First-principles data

| Compound | System | Method | Remark | Quadrupole coupling C_Q of ⁷¹Ga [MHz] |
|---|---|---|---|---|
| InGaZnO4 (amorphous) | Ga atom (bonded to 5 O; 3.95 Å from the defect) at an O vacancy (charge +2; the missing O was bonded to 3 In and 1 Zn; nearest metals In at 2.2 Å, In at 2.4 Å, Zn at 2.5 Å, In at 2.5 Å and Zn at 3.1 Å) | LAK on r²SCAN geometries | such values missed their lab check; a learned potential made the glass | -15.8 |